{"compound": "K2ScSbSe4", "space_group": "R-3m", "system": "(01-15) surface", "method": "r2SCAN+rVV10", "surface energy [J/m2]": 0.4}
{"compound": "BiCu₃Te₄(1 1 1) surface", "space_group": "P4̄3m", "system": "slab: large", "method": "the study of adsorption in BEEF-vdW (on RPBE's structures)", "spread of the adsorption energy of H over BEEF-vdW's ensemble [eV]": 0.05, "spread of the adsorption energy of CO over BEEF-vdW's ensemble [eV]": 0.13, "spread of the adsorption energy of H less that of CO over BEEF-vdW's ensemble [eV]": 0.13}